Computed values

1. As1 Ga3 P2 (P3m1): DFT-PBEsol volume 20.9 Å³ per atom